- Pnnm FeSe2(101) on I-4 Cu2ZnGeTe4(001): r2SCAN+rVV10 work of separation per unit area 0.847 J/m2, shortest distance across the interface 2.50 Å, dipole potential step across the interface -0.198 eV
- hexagonal Re(0001) on a rhombohedral GeSb2Te4(0001) substrate: r2SCAN+rVV10 (remark: this method failed a lab check: work of separation) work of separation per unit area 1.63 J/m2
- Ag(111) bonded to M′-fergusonite-structured YTaO4(−111): r2SCAN+rVV10 (remark: this method failed a lab check: a work of adhesion's change between two substrates) interface separation energy 0.580 J/m2, work of adhesion W_ad (at most 2γ_metal) 0.584 J/m2, wetting angle θ 122 degrees
- Sc3Hf in contact with HfO2: r²SCAN (remark: a learned potential made the glass) vacuum WF of the gate electrode with the dielectric removed 3.19 eV, work of adhesion W_ad for rigid separation 4.28 J/m2
- P3121 AlPO4(10-10) on P42/mnm Bi2MgO6(101): r2SCAN+rVV10 work of separation per unit area 1.10 J/m2, shortest distance across the interface 1.75 Å, dipole potential step across the interface -0.751 eV
- Sr3(AsO4)2 in No. 166: HSE06 calculated E_gap 6.15 eV
- orthorhombic SrSn(010) on a cubic Cu3TaSe4(110) substrate: r2SCAN+rVV10 (remark: this method failed a lab check: work of separation) work of separation per unit area 0.923 J/m2
- cubic SrF2(111) on a rhombohedral KErS2(0001) substrate: r2SCAN+rVV10 work of separation per unit area 0.259 J/m2, shortest distance across the interface 2.78 Å, dipole potential step across the interface 0.961 eV
- cubic Cs2GeF6(111) on a trigonal CaMg2Sb2(0001) substrate: r2SCAN+rVV10 work of separation per unit area 0.227 J/m2, shortest distance across the interface 2.14 Å, dipole potential step across the interface -1.66 eV
- monolayer MoSi2N4 in contact with ZrN(100): r2SCAN+rVV10 work of adhesion W_adh for rigid separation 0.687 J/m2, interlayer distance 2.97 Å, contact work function 2.22 eV, vacuum level shift on adding the 2D layer 1.12 eV
- monolayer InSe in contact with Cu(110): r2SCAN+rVV10 work of adhesion W_adh for rigid separation 0.928 J/m2, interlayer distance 2.31 Å, contact work function 4.48 eV, vacuum level shift on adding the 2D layer -0.170 eV
- cubic AlAs(110) on a cubic BaSnO3(110) substrate: r2SCAN+rVV10 work of separation per unit area 1.90 J/m2, shortest distance across the interface 1.80 Å, dipole potential step across the interface 1.21 eV
- P-42m AgIn5Se8(001) on Fd-3m Ge(100): r2SCAN+rVV10 work of separation per unit area 0.503 J/m2, shortest distance across the interface 2.60 Å, dipole potential step across the interface 0.180 eV
- NaCl-type TmN(100) on a B3 BeTe(110) substrate: r2SCAN+rVV10 work of separation per unit area 0.593 J/m2, shortest distance across the interface 1.59 Å, dipole potential step across the interface -1.60 eV
- C49 ZrSi2(010) on a cubic MgAu(110) substrate, fit 4: r2SCAN+rVV10 shortest distance across the interface 2.54 Å
- P63/mmc C(0001) on R3m MoS2(0001): r2SCAN+rVV10 (remark: this method failed a lab check: work of separation) work of separation per unit area 0.374 J/m2
- film of orthorhombic Sr2Si(100) on tetragonal K2PtCl4(001): r2SCAN+rVV10 with HSE06 band edges ΔE_v (Sr2Si relative to K2PtCl4) 2.57 eV, ΔE_c (Sr2Si relative to K2PtCl4) 0.291 eV
- chalcopyrite ZnSiAs2 (110) in No. 122: r2SCAN+rVV10 surface energy σ 0.91 J/m2
- P42/mnm MgF2(100) on Fd-3m Si(110), fit 2: r2SCAN+rVV10 with HSE06 band edges ΔE_v (MgF2 relative to Si) -6.71 eV, ΔE_c (MgF2 relative to Si) 1.80 eV
- orthorhombic PdSi(111) on a tetragonal BAsO4(100) substrate: r2SCAN+rVV10 shortest distance across the interface 1.60 Å, dipole potential step across the interface -0.912 eV
- P63/mmc Zr(0001) on C2/m In2Si2O7(110): r2SCAN+rVV10 with HSE06 band edges (remark: this method failed a lab check: a barrier's change between two metals on one substrate) electron Schottky barrier 0.0395 eV, hole Schottky barrier 4.74 eV
- tetragonal CuAl2(211) on a cubic LaN(100) substrate: r2SCAN+rVV10 shortest distance across the interface 1.86 Å, dipole potential step across the interface 1.91 eV
- P42/ncm AuI(001) on Pca21 ZrO2(110): r2SCAN+rVV10 with HSE06 band edges ΔE_v (AuI relative to ZrO2) 1.60 eV, ΔE_c (AuI relative to ZrO2) -1.80 eV
- Pm-3m YPd3(100) on P4/nmm CaHI(001): r2SCAN+rVV10 (remark: this method failed a lab check: work of separation) work of separation per unit area 0.719 J/m2
- monolayer SnSe2 in contact with TaC(100): r2SCAN+rVV10 (remark: the sheet didn't stay whole) work of adhesion W_adh for rigid separation 1.31 J/m2, interlayer distance 2.70 Å, contact work function 3.68 eV, vacuum level shift on adding the 2D layer 1.37 eV
- orthorhombic CsPbBr3(010) on a monoclinic Ba2ZnO3(001) substrate: r2SCAN+rVV10 work of separation per unit area 1.13 J/m2, shortest distance across the interface 2.18 Å, dipole potential step across the interface 2.43 eV
- Fm-3m Ag(100) on Pa-3 ZnSe2(100): r2SCAN+rVV10 shortest distance across the interface 2.50 Å, dipole potential step across the interface -1.09 eV
- orthorhombic ScSi(010) on a cubic ScPd3(110) substrate: r2SCAN+rVV10 work of separation per unit area 3.84 J/m2, shortest distance across the interface 2.34 Å, contact potential difference -1.82 eV
- CsCl-type HoMg(110) on a rhombohedral Cs2O(0001) substrate: r2SCAN+rVV10 (remark: this method failed a lab check: work of separation) work of separation per unit area 0.363 J/m2
- cubic CoSi2(110) on a cubic SiGe(110) substrate: r2SCAN+rVV10 (remark: this method failed a lab check: work of separation) work of separation per unit area 2.87 J/m2
- I4/mmm SrGa4(101) on Cmcm BaPdS2(010): r2SCAN+rVV10 with HSE06 band edges (remark: this method failed a lab check: a barrier's change between two metals on one substrate) electron Schottky barrier 0.132 eV, hole Schottky barrier 1.07 eV
- BiY0.75Al0.25O3/KTaO3 heterostructure, coherently strained to (001)-oriented LaScO3: a dielectric-dependent hybrid + SOC (remark: this method failed a lab check: barrier for electrons) ΔE_c (KTaO3 relative to BiY0.75Al0.25O3) -0.716 eV